Simulation summary

Formula & Symmetry & System & Method & Result \\
\hline
TaIr2Co & Amm2 & - & r²SCAN & N(E) within ~0.2 eV of EF 0.523 states/eV per atom; shear modulus (VRH average) 172.5 GPa; polycrystalline Young's modulus (Hill) 439.0 GPa; polycrystalline Poisson's ratio ν (Hill average) 0.272; longitudinal sound velocity vl (polycrystalline) 5.445 km s⁻¹; polycrystalline shear wave velocity 3.046 km s⁻¹ \\
C12H14N4O6Zn & P-1 & at 1 GPa & r2SCAN+D3(BJ) & frequency of the lowest Γ-point optical mode (negative values denote imaginary frequencies) 39.17 cm-1 \\